RPBE on rescaled r2SCAN geometries gives a free-standing [0001] nanowire (d = 1.22 nm) of Ru in P63/mmc (longitudinal transport at 300 K, 37 atoms per period) (remark: not checked against measurements; functionals differ widely on its moments; the k-mesh may miscount a channel) a Sharvin conductance of 10.1 G₀, a Sharvin conductance per unit area of 0.656 ×10¹⁵ S/m², a specific ballistic conductance (G/A) divided by its bulk value of 0.398, a conductivity ratio σ/σ_bulk assuming equal, constant relaxation times of 0.0978 and a majority-spin fraction of the ballistic conductance of 54 %. r²SCAN gives Cd substituting for Al at the Σ5 (210)[001] symmetric tilt grain boundary in fcc Al (one Cd atom per 0.18 nm² of boundary, pulled along its normal at 0 K with the lateral lattice held, 32-site bicrystal 4.0 Å across at its narrowest with boundaries 15 Å apart, strain counted from the clean bicrystal's length) a distance between the Al-Al neighbours that the load stretches most (at the highest stress) of 3.34 Å, a radius of the largest void, to the nearest nucleus (at the highest stress) of 2.6 Å and a largest lateral slip between neighbouring atoms (at the highest stress) of 0.1 Å. HSE06 on r2SCAN geometries predicts that a Ga atom (bonded to 5 O at 1.82 to 2.22 Å) in amorphous In-Ga-O with In:Ga = 1:1 (no defects, quench #2) (remark: such values missed their lab check; a learned potential made the glass; the sign means little, as η is near 1) has a C_Q (e²qQ/h) of ⁷¹Ga of -24.0 MHz. r2SCAN ΔSCF on r2SCAN+rVV10 geometries gives an O atom (in CH3O3S; bonded to S, and to 3 Mg of the surface) of the adsorbed product of the step OH* + MeSO3H → O3SMe* + H2O on hydroxyl-terminated MgO(111) with 13.1 bridging OH groups per square nanometer (θ = 1.09 nm⁻²) (remark: its lab check passed, but had no case like this; the product may have lower forms) a BE(O 1s) relative to E_vac of the surface prior to adsorption (single-line experimental calibration) of 535.51 eV, an O 1s relative binding energy (substrate line set to zero) of 3.28 eV, an initial-state contribution to the substrate-referenced oxygen 1s binding-energy shift of 2.94 eV and a final-state contribution to the O 1s core-level shift relative to the substrate peak of 0.34 eV. r2SCAN with HSE06 band edges predicts that Sb on Zr's site in Pb2ZrTiO6 in R3m (remark: a further charge may be stable; this method missed its lab check) has a sole stable charge state of 1 e. optB88-vdW//rev-vdW-DF2 predicts that adsorbed layer of Br atoms on Al/Sc-terminated Al3Sc(111) (in-plane cell area 1.16 nm²) (remark: not checked against measurements) has an adsorbate formation energy averaged over the layer, 0.9 nm⁻², with the chemical potential set by Br2(g) of -2.34 eV, an adsorbate formation energy averaged over the layer, 1.7 nm⁻², with the chemical potential set by Br2(g) of -2.35 eV, an adsorbate formation energy averaged over the layer, 3.4 nm⁻², with the chemical potential set by Br2(g) of -2.30 eV, an adsorbate formation energy averaged over the layer, 4.3 nm⁻², with the chemical potential set by Br2(g) of -2.26 eV, an adsorbate formation energy averaged over the layer, 5.2 nm⁻², with the chemical potential set by Br2(g) of -2.24 eV and an adsorbate formation energy averaged over the layer, 6.0 nm⁻², with the chemical potential set by Br2(g) of -2.19 eV. scalar-relativistic r2SCAN gives an isolated neutral Ar–Zn atom pair (for the lowest state found, signed by the polarity of the zinc end) a dipole moment with the atoms 1.1 Å apart of -3.65 D, a dipole moment with the atoms 1.2 Å apart of -4.13 D, a dipole moment with the atoms 1.3 Å apart of -4.45 D, a dipole moment with the atoms 1.4 Å apart of -4.63 D, a dipole moment with the atoms 1.5 Å apart of -4.68 D and a dipole moment with the atoms 1.6 Å apart of -4.61 D. r2SCAN+rVV10 gives a rearranged model of NH2- and NH-bearing amorphous Si3N4 with HCl adsorbed at an areal density of 0.9 nm⁻² (surface area of 1.16 nm² per cell) (remark: a rebuilt layer, which a real surface needn't reach; from a provisional projection; one patch of a glass that a learned potential made) a pre-modification mean ICOHP of the back bonds to Si that survive, at surface N that becomes bonded to 1 added H of -8.10 eV and a final-state average ICOHP of the unbroken back bonds to Si of surface N atoms having 1 added H neighbors of -7.95 eV. r2SCAN+rVV10 predicts that one W atom on free-standing monolayer 1H-WS2 with a vacancy of one W and all its six S neighbours (adatom at its binding site) has an atoms-in-molecules (AIM) charge on W of 0.48 e, a site-projected moment of W (Hirshfeld scheme) of 0.43 Bohr magnetons, a N↑ − N↓ of 2 Bohr magnetons, a shortest W-S distance of 2.30 angstrom and a shortest W-W distance of 2.71 angstrom. RPBE//r2SCAN+rVV10 gives the reaction Br* + H* → HBr(g) (recombinative desorption) at two neighbouring atoms of a step's edge (Si-Br and Si-H) on otherwise H-passivated 4H-SiC(000-1) surface with bilayer-high steps (A = 2.62 nm² per surface cell) (remark: not checked against measurements; a structure isn't fully relaxed; its electronic state is in doubt) an overall reaction energy, products separated of 3.39 eV and a desorption energy of the gaseous product of -0.03 eV. rev-vdW-DF2 predicts that an ordered monolayer of the thiol C12H10S (R-SH → RS* + ½ H2, R = biphenyl-4-yl) on bare Au(111) substrate (2-molecule cell, 3.92 molecules/nm²) (remark: this kind of calculation missed its lab check; without the metal adatoms that real thiolates bind; such changes were mostly too negative; without the herringbone reconstruction) has an overlayer-induced change in work function ΔW of -1.37 eV. ωB97X-D3(BJ) predicts that gaseous RuFCl2⁻ (quintet, anion of: dichlorofluororuthenium) has a stockholder (Hirshfeld) charge on Ru of 0.33 e, a stockholder (Hirshfeld) charge on F of -0.43 e, a Hirshfeld atomic charge of each Cl of -0.45 e, a Hirshfeld Nα − Nβ for the Ru atom of 3.35, a Hirshfeld Nα − Nβ for the F atom of 0.21 and a Hirshfeld spin population per Cl atom of 0.22. r²SCAN gives a Cu_i center in CNb in Fm-3m a partial charge on copper from Bader analysis of 0.21 e, an atomic magnetic moment of copper of 0.0 Bohr magnetons, a relaxation volume ΔV_rel of 15.4 Å3, a minimum Cu-C distance of 1.97 angstrom and a minimum Cu-Nb distance of 2.29 angstrom. ωB97M-V/C-PCM//B3LYP-D4 with no outer waters predicts that the aqueous equilibrium [Al(H2O)6]³⁺ + C2H4O7P2⁴⁻ ⇌ [Al(C2H5O7P2)(OH)(H2O)3]⁻ + 2 H2O (ligand, in any protonation state: 1-hydroxyethane-1,1-diphosphonate) (remark: the same calculation in ωB97M-V/SMD missed its lab check) has a log10 K_assoc at T = 25 °C of 77.0. PBE0-D3(BJ) gives the gas-phase reaction Si(OMe)3(hfac) → Si(OMe)3 + hfac (hfac: hexafluoroacetylacetonato) a shortest Si-O separation between the reactant's central atom and its leaving ligand of 1.667 angstrom, a longest silicon-oxygen distance to the departing ligand in the reactant of 3.250 angstrom, a total WMBO to the leaving ligand of 0.64, a compliance-based force constant of the bond that breaks of 377 N/m, a net Bader charge on the leaving group in the reactant of -0.86 e and a De (frozen fragment geometries) of 506 kJ/mol. r2SCAN+rVV10 predicts that the ligand transfer O* + NbF5 → O-NbF4* + F*, which hands F to a top Al atom (originally bonded to 3 O) on α-Al2O3 (0001), clean surface (surface area of 1.37 nm² per cell) has a F-Al separation at the saddle point (bond formed in the reaction) of 1.68 angstrom, a Nb-O separation at the saddle point (bond formed in the reaction) of 1.95 angstrom, an interatomic Nb-F distance in the activated complex (bond cleaved by the reaction) of 2.73 angstrom and a lower-bound estimate of the imaginary harmonic frequency at the transition state of 107 cm-1. r2SCAN+rVV10 predicts that the reaction NH3(g) → NH2* + H* (dissociative adsorption; NH2 goes to the Al atom and H to the N atom) at two top atoms that surface each other across a trough (bare Al and bare N) on clean (10-10) face of AlN (A = 1.23 nm² per surface cell) (remark: this method missed its lab check on barriers) has an activation energy with respect to the adsorbed reactant of 0.14 eV, a saddle-point energy relative to the separated reactants of -1.81 eV and a ΔE‡_rev of 0.28 eV. PBEsol + Boltzmann transport gives B2 CuSc (remark: the same calculation in r2SCAN missed its lab check) a ρph(295 K) of 21.2 μΩ·cm, a ρph(373 K) of 27.1 μΩ·cm and a ρph(673 K) of 49.3 μΩ·cm. r²SCAN predicts that wurtzite-type AlN with erbium substituted on 50% of the cation sites (unstressed, disorder represented by a single Al24Er24N48 quasirandom cell) (remark: the same calculation in r2SCAN+rVV10 missed its lab check) has an ion-clamped dielectric constant perpendicular to c of 5.40 and an ε∞,∥ of 5.58. ωB97X-D3(BJ) predicts that gaseous C4F10⁺ (doublet, cation of: decafluorobutane) has a shortest C–F bond of 1.284 angstrom, a longest C–F bond distance of 1.321 angstrom, a C-C bond length (min.) of 1.591 angstrom and a longest C–C bond distance of 2.081 angstrom. LAK on r2SCAN geometries predicts that an O atom (bonded to 3 In and 1 Ga; 3.86 Å from the defect) (the higher in coupling of 2 such) at interstitial H (charge -1; as a hydroxyl; nearest metals Ga at 2.3 Å, In at 2.6 Å, Ga at 2.7 Å, In at 3.0 Å and Ga at 3.5 Å) in amorphous In-Ga-O with In:Ga = 2:1 (remark: such values missed their lab check; a learned potential made the glass; it may ionize in a larger cell; metals trap two of the electrons, and in HSE06 such forms are almost never as stable as charge +1; includes a lasting rearrangement of the glass) has a ¹⁷O quadrupole coupling constant (C_Q) of 2.86 MHz. LAK on r2SCAN geometries gives an O atom (bonded to 3 Ga; 3.06 Å from the defect) at an O vacancy holding two H (charge +2; as one H on metal and a hydroxyl; the missing O was bonded to 4 Ga; nearest metals Ga at 1.8 Å, Ga at 2.1 Å, Ga at 2.2 Å, Ga at 2.4 Å and Ga at 3.3 Å) in amorphous Ga2O3 (remark: such values missed their lab check; a learned potential made the glass) a ¹⁷O quadrupole coupling constant (C_Q) of 6.24 MHz. optB88-vdW//rev-vdW-DF2 predicts that the reaction H2* + O* → OH* + H* on Mo/Si-terminated tetragonal MoSi2(110) (remark: not checked against measurements) has an energy of reaction with all species adsorbed separately of 0.52 eV. r2SCAN-D4//PBE0-D3(BJ) predicts that the gas-phase reaction NbCl5 + NH3 → NbCl4(NH2) + HCl (remark: not checked against measurements) has an enthalpy of reaction at 298 K of 25.2 kJ/mol. r2SCAN+rVV10 with PBEsol's Born charges and ε∞ predicts that perovskite BaTiO3 ((111) film at -2% biaxial strain, space group R3m, pseudocubic axes a ≤ b ≤ c, single domain at 0 K and fixed strain) (remark: this method missed its lab check; the cell is polar, so this may be a frozen ferroelectric's response) has an out-of-plane dielectric constant between fields of ±1 MV/cm of 45.6, an induced polarization along the film normal at E = 1 MV/cm (stiffer bias polarity) of 3.50 μC cm⁻² and an energy density ∫E dP on charging to 1 MV/cm in the stiffer of the two out-of-plane directions of 1.69 J/cm³. ωB97M-V//r2SCAN+rVV10 predicts that HF adsorbed on bare monoclinic ZrO2(-111) (coverage 0.75 per nm², intact) (remark: not checked against measurements; at best metastable, as a reacted form is lower in r2SCAN+rVV10) has an adsorption energy, negative when adsorption is favourable of -0.33 eV. r2SCAN+rVV10 gives the reaction O-H* + MoO2Cl2 → O-MoO2Cl* + HCl at a full inhibitor layer of ethanol (bound by EtOH + OH* → C2H5O* + H2O; 3.4 per nm²), less one molecule per cell, on a-SiO2 (4.1 OH/nm²) (A = 1.45 nm² per cell) (remark: not checked against measurements; one patch of a glass that a learned potential made; the slab has a lower form) an ETS − E(separated reactants) of -0.04 eV, an energy barrier with respect to the adsorbed state of 0.68 eV, a reaction energy from the separated reactants to the adsorbed products of -0.50 eV and a reaction energy including product desorption, relative to the separated reactants of -0.08 eV. PBE0-D3(BJ) gives the gas-phase reaction La(Me-amd)3 + H2O → La(OH)(Me-amd)2 + HMe-amd (Me-amd: N,N'-dimethylacetamidinato) (remark: not checked against measurements) an enthalpy of reaction at 298 K of 7.7 kJ/mol and a ΔS(298 K, 1 bar) for the reaction of 20 J/(mol K). transition-state theory on PBE0-D3(BJ) predicts that the gas-phase reaction ZnHBr → Zn + HBr (remark: not checked against measurements) has a log10[k∞(200 °C)/s⁻¹] of -14.7, a log10[k∞(300 °C)/s⁻¹] of -9.7 and a log10[k∞(400 °C)/s⁻¹] of -6.1. PBEsol ΔSCF on r2SCAN+rVV10 geometries predicts that a C atom (in C2H4O; bonded to H, O and C, and to N of the surface) of reacted MeCHO (turned into C2H6NO (with NH2 from the slab, on Si)) on amorphous Si2N2O with 1.7 NH2, 3.4 OH and 3.4 NH per nm² (θ = 0.85 nm⁻²) (remark: not checked against measurements; one small patch, and a learned potential made the glass; the surface is metastable, as it has a lower form; other products may be lower) has a core-level C 1s binding-energy shift (relative to C bonded to H, O and C in gaseous MeCHO) of -1.55 eV. PBE0-D3(BJ) predicts that gaseous CoCp(CO)(N2) (remark: a ground state's spin is unsure) has an energy of the triplet relative to the singlet of 23.4 kJ/mol. r2SCAN+rVV10 predicts that the reaction BCl3(g) + H* → BCl2* + HCl(g) (exchange with a surface group; the two bonds swap partners) at a surface Si atom on hydrogen-terminated Si(111) surface (in-plane supercell area of 1.15 nm²) (remark: not checked against measurements) has a reactant adsorption energy (negative if bound) of -0.24 eV, an energy of reaction ΔEr (reactants and products both separated) of 0.62 eV, an energy of the adsorbed products relative to the separated reactants, prior to desorption of 0.46 eV and a desorption energy of the gas-phase product of 0.16 eV.